crystal; case; method; remark; result
aqueous cleavage of the Ge-Ge bond of Ge(OH)-Ge at a corner of a ten-atom cage cut from germanium and capped with H, as on a (111) face (a cluster model of germanium) by water; 3 further explicit waters, in pure water, associative path; ωB97M-V/C-PCM//B3LYP-D4; this method missed its lab check; "ΔG of the reactant complex vs. separated reactants (25 °C) 26.7 kJ mol⁻¹; G_rel of the 1st intermediate (adduct, T = 25 °C, referenced to separated reactants) 134.2 kJ mol⁻¹; Gibbs energy of the 2nd intermediate with respect to the infinitely separated reactants at 25 °C (bond ruptured, new group attached to the centre) 142.8 kJ mol⁻¹; free-energy change for forming the third intermediate (cleaved bond, new group at the reaction centre) from the separated reactants at 25 °C 141.6 kJ mol⁻¹; Gibbs free energy of the product complex relative to the separated reactants at 25 °C 37.1 kJ mol⁻¹"
Ge–H bond oxidation in GeH₂(GeH₃)-H (germanium cluster model) by aqueous H₂SO₅; 3 further explicit waters, etchant at 1 mol/L, its parts already together, one-step oxidation; PBE0-D3(BJ)/SMD//B3LYP-D4; this method missed its lab check; "ΔG of the reactant complex vs. separated reactants (25 °C) 25.0 kJ mol⁻¹; GTS − G_reactants (separated reactants) for forming Ge-O and H-O, breaking Ge-H and O-O and transferring H, at 25 °C 90.7 kJ mol⁻¹; Gibbs free energy of the product complex relative to the separated reactants at 25 °C -366.8 kJ mol⁻¹"
the aqueous cleavage of the Si-O bond of Si(OSiH3)(OH)2-OSiH3 (a cluster model of SiO2) by F⁻; no further explicit waters, etchant at 1 mol/L, associative path; DLPNO-CCSD(T)/CBS//B3LYP-D4 plus ωB97M-V/SMD solvation; "this method missed its lab check; with so few waters the separated reactants lie too high, so the etchant seems too reactive"; "ΔG of the reactant complex vs. separated reactants (25 °C) -39.2 kJ mol⁻¹; Gibbs free energy change at 25 °C from the separated reactants to transition state 1 (Si-F bond-forming step) -23.1 kJ mol⁻¹; G(adduct intermediate) − G(separated reactants) at 25 °C -55.5 kJ mol⁻¹; ΔG of TS2 vs. separated reactants (Si–O cleavage, 25 °C) -11.8 kJ mol⁻¹; Gibbs free energy of the product complex relative to the separated reactants at 25 °C -37.1 kJ mol⁻¹"
the aqueous cleavage of the Si-O bond of Si(OSiH3)(OH)2-OH (a cluster model of SiO2) by H3PO4 with H3O⁺; 3 further explicit waters, etchant at 1 mol/L, its parts already together, associative path; r2SCAN-D4/SMD//B3LYP-D4; this method missed its lab check; "ΔG of the reactant complex vs. separated reactants (25 °C) 19.9 kJ mol⁻¹; first transition-state Gibbs energy referenced to infinitely separated reactants (silicon–oxygen bond formation and 2 hydrogen transfers, 25 °C) 66.7 kJ mol⁻¹; G_rel of the 1st intermediate (adduct, T = 25 °C, referenced to separated reactants) 45.7 kJ mol⁻¹; Gibbs energy ΔG of the 2nd intermediate (addition complex) relative to the infinitely separated reactants at 25 °C 47.8 kJ mol⁻¹; ΔG of TS2 vs. separated reactants (Si–O cleavage, 25 °C) 55.8 kJ mol⁻¹; Gibbs free energy of the product complex relative to the separated reactants at 25 °C 21.3 kJ mol⁻¹"
reaction of the F⁻ anion with Ti(OH)₃–OTi(OH)₃ (model compound for TiO₂) that cleaves the Ti–O linkage in water; no further explicit waters, etchant at 1 mol/L, a path on which the metal first binds the new group; ωB97M-V/SMD//B3LYP-D4; "this method missed its lab check; includes the metal's uptake of water; the metal may hold too few waters; with so few waters the separated reactants lie too high, so the etchant seems too reactive; forms with a further bridge, which can be much lower, were left out"; "ΔG of the reactant complex vs. separated reactants (25 °C) -67.6 kJ mol⁻¹; Gibbs free energy change at 25 °C from the separated reactants to transition state 1 (Ti-F bond-forming step) -51.0 kJ mol⁻¹; free energy at 25 °C of the intermediate with the bond unbroken and a new non-aqua ligand on the metal centre, relative to the isolated reactants -89.4 kJ mol⁻¹; ΔG of TS2 vs. separated reactants (Ti–O cleavage, 25 °C) -44.4 kJ mol⁻¹; Gibbs free energy of the product complex relative to the separated reactants at 25 °C -63.7 kJ mol⁻¹"
aqueous Hf-O scission with the HF/H₃O⁺ pair as the etchant (Hf(OH)F₂-OHf(OH)₃ cluster for HfO₂); 3 further explicit waters, etchant at 1 mol/L, its parts already together, a path on which the metal first binds the new group; ωB97M-V/C-PCM//B3LYP-D4; "this method missed its lab check; includes the metal's uptake of water; the metal may hold too few waters; forms with a further bridge, which can be much lower, were left out"; "ΔG of the reactant complex vs. separated reactants (25 °C) -210.5 kJ mol⁻¹; ΔG of the first intermediate (bond unbroken, new non-aqua ligand on the metal) vs. separated reactants at 25 °C -254.5 kJ mol⁻¹; free energy at 25 °C of the second activated complex (2 hydrogen transfers) relative to the sum of the individual reactant free energies -213.3 kJ mol⁻¹; G(INT2) − G(separated reactants) at 25 °C (bond intact, new non-aqua ligand on the metal) -258.8 kJ mol⁻¹; relative Gibbs energy of TS3 (Hf-O scission, 25 °C, separated reactants = 0) -213.8 kJ mol⁻¹; Gibbs free energy of the product complex relative to the separated reactants at 25 °C -257.0 kJ mol⁻¹"
HCl-induced Ti–N bond rupture in the oxidized titanium nitride surface model Ti(OH)₃-NHTi(OH)₃ under aqueous conditions; 3 further explicit waters, etchant at 1 mol/L, its parts already together, a path on which the metal first binds the new group; LC-ωPBE-D3(BJ)/SMD//B3LYP-D4; "this method missed its lab check; includes the metal's uptake of water; the metal may hold too few waters; forms with a further bridge, which can be much lower, were left out"; "ΔG of the reactant complex vs. separated reactants (25 °C) -59.6 kJ mol⁻¹; free energy at 25 °C of the intermediate with the bond unbroken and a new non-aqua ligand on the metal centre, relative to the isolated reactants -56.4 kJ mol⁻¹; Gibbs free energy of the product complex relative to the separated reactants at 25 °C -113.8 kJ mol⁻¹"
the aqueous oxidation of the Si-Ge bond of Si(OH)3-GeH3 (a cluster model of SiGe) by ClO⁻; 3 further explicit waters, etchant at 1 mol/L, one-step oxidation; ωB97M-V/C-PCM//B3LYP-D4; this method missed its lab check; "ΔG of the reactant complex vs. separated reactants (25 °C) 9.8 kJ mol⁻¹; Gibbs energy of the transition state relative to the separated reactants (Si-O forms, Ge-O forms, Si-Ge breaks and O-Cl breaks, 25 °C) 37.2 kJ/mol; Gibbs free energy of the product complex relative to the separated reactants at 25 °C -445.8 kJ mol⁻¹"
the aqueous cleavage of the Si-N bond of SiF3-NHSi(CH3)3 (a cluster model of SiCN) by water; 3 further explicit waters, in pure water, associative path; ωB97M-V/SMD//B3LYP-D4; this method missed its lab check; "ΔG of the reactant complex vs. separated reactants (25 °C) 22.6 kJ mol⁻¹; Gibbs free energy change at 25 °C from the separated reactants to transition state 1 (Si-O bond-forming step) 26.2 kJ mol⁻¹; G_rel of the 1st intermediate (adduct, T = 25 °C, referenced to separated reactants) 15.4 kJ mol⁻¹; Gibbs energy ΔG of the 2nd intermediate (addition complex) relative to the infinitely separated reactants at 25 °C 25.8 kJ mol⁻¹; Gibbs free energy of the third intermediate (adduct) relative to the separated reactants at 25 °C -22.1 kJ mol⁻¹; Gibbs free energy of the product complex relative to the separated reactants at 25 °C -59.8 kJ mol⁻¹"
breaking of the Si-O bond of Si(OH)₃-OH with HF as the aqueous etchant; 6 further explicit waters, etchant at 1 mol/L, associative path; PBE0-D3(BJ)/SMD//B3LYP-D4; this method missed its lab check; "ΔG of the reactant complex vs. separated reactants (25 °C) 10.6 kJ mol⁻¹; Gibbs free energy change at 25 °C from the separated reactants to transition state 1 (Si-F bond-forming step) 57.6 kJ mol⁻¹; G_rel of the 1st intermediate (adduct, T = 25 °C, referenced to separated reactants) 38.6 kJ mol⁻¹; Gibbs energy ΔG of the 2nd intermediate (addition complex) relative to the infinitely separated reactants at 25 °C 24.5 kJ mol⁻¹; relative Gibbs energy of TS3 (Si-O scission, 25 °C, separated reactants = 0) 32.5 kJ mol⁻¹; Gibbs free energy of the product complex relative to the separated reactants at 25 °C -5.3 kJ mol⁻¹"
reaction of H₃O⁺(aq) with the InAs model cluster In(OH)₂(H₂O)-AsH₂ that hydrolyzes the In–As bond; 4 further explicit waters, etchant at 1 mol/L, hydrolysis; ωB97M-V/C-PCM//B3LYP-D4; "this method missed its lab check; includes the metal's uptake of water; the metal may hold too few waters"; "ΔG of the reactant complex vs. separated reactants (25 °C) -65.1 kJ mol⁻¹; ΔG_TS1 relative to infinitely separated reactants (transfer of 3 H), 25 °C 48.0 kJ mol⁻¹; G_rel of the intermediate (bond retained, no new ligand but H₂O on the metal, T = 25 °C, isolated reactants as zero) -9.5 kJ mol⁻¹; ΔG of TS2 vs. separated reactants (In–As cleavage, 25 °C) 5.5 kJ mol⁻¹; Gibbs free energy of the product complex relative to the separated reactants at 25 °C -14.8 kJ mol⁻¹"
the aqueous cleavage of the Si-C bond of Si(OH)3-CH3 (a cluster model of a low-k organosilicate) by HF; 4 further explicit waters, etchant at 1 mol/L, associative path; ωB97M-V/C-PCM//B3LYP-D4; this method missed its lab check; "ΔG of the reactant complex vs. separated reactants (25 °C) 24.3 kJ mol⁻¹; first transition-state Gibbs energy referenced to infinitely separated reactants (silicon–fluorine bond formation and 2 hydrogen transfers, 25 °C) 77.4 kJ mol⁻¹; G(adduct intermediate) − G(separated reactants) at 25 °C 27.9 kJ mol⁻¹; ΔG(25 °C) for separated reactants → TS2 (4 H transfers accompanying Si–C cleavage) 172.3 kJ mol⁻¹; Gibbs free energy of the product complex relative to the separated reactants at 25 °C -91.2 kJ mol⁻¹"
F⁻/NH₄⁺ etching of the Si-H bond of the Si(GeH₃)₃-H cluster (model for SiGe) in water; 3 further explicit waters, etchant at 1 mol/L, its parts already together, associative path; r2SCAN-D4/SMD//B3LYP-D4; this method missed its lab check; "ΔG of the reactant complex vs. separated reactants (25 °C) 26.3 kJ mol⁻¹; Gibbs free energy change at 25 °C from the separated reactants to transition state 1 (Si-F bond-forming step) 77.1 kJ mol⁻¹; G(adduct intermediate) − G(separated reactants) at 25 °C 57.7 kJ mol⁻¹; Gibbs free energy of TS2 (Si–H bond cleavage with H transfer) relative to the separated reactants at 25 °C 92.9 kJ mol⁻¹; Gibbs free energy of the product complex relative to the separated reactants at 25 °C 2.4 kJ mol⁻¹"
reaction of HF₂⁻ with Si(OH)₃-C₂H₅ in water that breaks the Si-C bond (cluster model of an as-made or post-plasma low-k film); 3 further explicit waters, etchant at 1 mol/L, associative path; ωB97M-V/C-PCM//B3LYP-D4; this method missed its lab check; "ΔG of the reactant complex vs. separated reactants (25 °C) 6.8 kJ mol⁻¹; Gibbs free energy change at 25 °C from the separated reactants to transition state 1 (Si-F bond-forming step) 64.7 kJ mol⁻¹; G(adduct intermediate) − G(separated reactants) at 25 °C 48.7 kJ mol⁻¹; G_rel(TS2) at 25 °C (Si–C bond rupture and H transfer, separated reactants = 0) 165.5 kJ mol⁻¹; Gibbs free energy of the product complex relative to the separated reactants at 25 °C -94.2 kJ mol⁻¹"
aqueous reaction in which water splits the Si-O bond of the Ti-silicate cluster Si(OH)₃-OTi(OH)₃; 3 further explicit waters, in pure water, associative path; r2SCAN-D4/SMD//B3LYP-D4; "this method missed its lab check; includes the metal's uptake of water; the metal may hold too few waters; forms with a further bridge, which can be much lower, were left out"; "ΔG of the reactant complex vs. separated reactants (25 °C) -12.8 kJ mol⁻¹; G_rel of the Si–O bond-forming, H-transfer transition state TS1 (25 °C, zero at separated reactants) 38.0 kJ mol⁻¹; G(adduct intermediate) − G(separated reactants) at 25 °C 37.7 kJ mol⁻¹; ΔG of TS2 vs. separated reactants (Si–O cleavage, 25 °C) 52.9 kJ mol⁻¹; Gibbs free energy of the product complex relative to the separated reactants at 25 °C 6.7 kJ mol⁻¹"
the aqueous cleavage of the Si-Br bond of Si(SiH3)3-Br (a cluster model of silicon after a halogen's etch) by HF2⁻; 2 further explicit waters, etchant at 1 mol/L, associative path; ωB97M-V/SMD//B3LYP-D4; this method missed its lab check; "ΔG of the reactant complex vs. separated reactants (25 °C) 11.0 kJ mol⁻¹; G(adduct intermediate) − G(separated reactants) at 25 °C -22.5 kJ mol⁻¹; Gibbs free energy of the product complex relative to the separated reactants at 25 °C -34.5 kJ mol⁻¹"
splitting of the silicon–hydrogen bond of Si(SiH₃)₃–H (a cluster mimicking silicon) by HF dissolved in water; 6 further explicit waters, etchant at 1 mol/L, associative path; r2SCAN-D4/SMD//B3LYP-D4; this method missed its lab check; "ΔG of the reactant complex vs. separated reactants (25 °C) 26.7 kJ mol⁻¹; G(adduct intermediate) − G(separated reactants) at 25 °C 83.7 kJ mol⁻¹; Gibbs free energy of TS2 (Si–H bond cleavage with H transfer) relative to the separated reactants at 25 °C 83.7 kJ mol⁻¹; Gibbs free energy of the product complex relative to the separated reactants at 25 °C -11.3 kJ mol⁻¹"
the aqueous cleavage of the Mo-O bond of MoO2(OH)-OMoO2OH (a cluster model of MoO3) by HF with H3O⁺; 3 further explicit waters, etchant at 1 mol/L, its parts already together, a path on which the metal first binds the new group; LC-ωPBE-D3(BJ)/SMD//B3LYP-D4; "this method missed its lab check; includes the metal's uptake of water; the metal may hold too few waters; forms with a further bridge, which can be much lower, were left out"; "ΔG of the reactant complex vs. separated reactants (25 °C) 21.1 kJ mol⁻¹; Gibbs free energy change at 25 °C from the separated reactants to transition state 1 (Mo-F bond-forming step) 20.5 kJ mol⁻¹; ΔG of the first intermediate (bond unbroken, new non-aqua ligand on the metal) vs. separated reactants at 25 °C -16.1 kJ mol⁻¹; G(INT2) − G(separated reactants) at 25 °C (bond intact, new non-aqua ligand on the metal) 6.1 kJ mol⁻¹; Gibbs free energy of the product complex relative to the separated reactants at 25 °C -0.9 kJ mol⁻¹"
the aqueous cleavage of the Si-O bond of Si(OH)F2-OSiH3 (a cluster model of SiO2) by OH⁻; 1 further explicit water, etchant at 1 mol/L, associative path; ωB97M-V/C-PCM//B3LYP-D4; "this method missed its lab check; with so few waters the separated reactants lie too high, so the etchant seems too reactive"; "ΔG of the reactant complex vs. separated reactants (25 °C) -77.3 kJ mol⁻¹; first transition-state Gibbs energy referenced to infinitely separated reactants (silicon–oxygen bond formation and 2 hydrogen transfers, 25 °C) -19.0 kJ mol⁻¹; G(adduct intermediate) − G(separated reactants) at 25 °C -101.1 kJ mol⁻¹; Gibbs energy of the Si–O cleavage/H-transfer transition state TS2 at 25 °C relative to the reactants at infinite separation -42.8 kJ mol⁻¹; Gibbs free energy of the product complex relative to the separated reactants at 25 °C -92.0 kJ mol⁻¹"
aqueous oxidation of the Ge-H bond of GeH(SiH₃)₂-H (a SiGe cluster model) by H₂O₂ with HCl; 3 further explicit waters, etchant at 1 mol/L, its parts already together, one-step oxidation; LC-ωPBE-D3(BJ)/SMD//B3LYP-D4; this method missed its lab check; "ΔG of the reactant complex vs. separated reactants (25 °C) 25.7 kJ mol⁻¹; Gibbs energy of activation Δ‡G at 25 °C referenced to the separated reactants (Ge–O and H–O bond making, Ge–H and O–O bond breaking) 149.6 kJ mol⁻¹; Gibbs free energy of the product complex relative to the separated reactants at 25 °C -365.8 kJ mol⁻¹"
H₃O⁺-assisted hydrolysis of Si(CH₃)(OH)₂–OSiH₃ (a cluster mimicking low-k organosilica) at the Si–O bond in water; 2 further explicit waters, etchant at 1 mol/L, associative path; r2SCAN-D4/SMD//B3LYP-D4; "this method missed its lab check; probably too high, as the hydronium must stay beside the bond"; "ΔG of the reactant complex vs. separated reactants (25 °C) 16.5 kJ mol⁻¹; G_rel of the Si–O bond-forming, H-transfer transition state TS1 (25 °C, zero at separated reactants) 83.9 kJ mol⁻¹; G(adduct intermediate) − G(separated reactants) at 25 °C 77.0 kJ mol⁻¹; Gibbs energy of the Si–O cleavage/H-transfer transition state TS2 at 25 °C relative to the reactants at infinite separation 87.4 kJ mol⁻¹; Gibbs free energy of the product complex relative to the separated reactants at 25 °C 42.0 kJ mol⁻¹"
Si–O bond cleavage in Si(OH)₂F-OSiH₃ (a cluster model of SiO₂) by HF in aqueous solution; 2 further explicit waters, etchant at 1 mol/L, associative path; PBE0-D3(BJ)/SMD//B3LYP-D4; this method missed its lab check; "ΔG of the reactant complex vs. separated reactants (25 °C) 13.6 kJ mol⁻¹; first transition-state Gibbs energy referenced to infinitely separated reactants (silicon–fluorine bond formation and 2 hydrogen transfers, 25 °C) 48.3 kJ mol⁻¹; G_rel of the 1st intermediate (adduct, T = 25 °C, referenced to separated reactants) 31.8 kJ mol⁻¹; ΔG of TS2 vs. separated reactants (H transfer, 25 °C) 35.6 kJ mol⁻¹; Gibbs energy ΔG of the 2nd intermediate (addition complex) relative to the infinitely separated reactants at 25 °C 38.2 kJ mol⁻¹; relative Gibbs energy of TS3 (Si-O scission, 25 °C, separated reactants = 0) 43.8 kJ mol⁻¹"
aqueous-phase, H₃PO₄-facilitated hydrolysis of the B-N linkage in the B(NH₂)(OH)-NHB(NH₂)₂ cluster model of boron nitride; 3 further explicit waters, etchant at 1 mol/L, associative path; r2SCAN-D4/SMD//B3LYP-D4; this method missed its lab check; "ΔG of the reactant complex vs. separated reactants (25 °C) 1.0 kJ mol⁻¹; G_rel of the 1st intermediate (adduct, T = 25 °C, referenced to separated reactants) -13.3 kJ mol⁻¹; Gibbs energy ΔG of the 2nd intermediate (addition complex) relative to the infinitely separated reactants at 25 °C -23.4 kJ mol⁻¹; ΔG(TS3, H transfer) vs. separated reactants at 25 °C -14.0 kJ mol⁻¹; Gibbs free energy of the third intermediate (adduct) relative to the separated reactants at 25 °C -38.9 kJ mol⁻¹; TS4 Gibbs energy ΔG referenced to the separate reactants at 25 °C (B–N bond rupture) -11.8 kJ mol⁻¹"
breaking of the Si-O bond in a cluster model of SiO₂, Si(OH)₂F-OSi(OH)₃, on reaction with HF₂⁻ in the aqueous phase; 2 further explicit waters, etchant at 1 mol/L, associative path; ωB97M-V/SMD//B3LYP-D4; this method missed its lab check; "ΔG of the reactant complex vs. separated reactants (25 °C) -13.0 kJ mol⁻¹; Gibbs free energy change at 25 °C from the separated reactants to transition state 1 (Si-F bond-forming step) 15.6 kJ mol⁻¹; G(adduct intermediate) − G(separated reactants) at 25 °C -0.1 kJ mol⁻¹; Gibbs energy of the Si–O cleavage/H-transfer transition state TS2 at 25 °C relative to the reactants at infinite separation 25.4 kJ mol⁻¹; Gibbs free energy of the product complex relative to the separated reactants at 25 °C -18.7 kJ mol⁻¹"